Formula; Space group; Case; Method; Vacuum work function [eV]
Cu3GeSe4; I-42m; (102) surface; r²SCAN; 5.3
CuLi (100); Fd-3m; -; r²SCAN; 3.2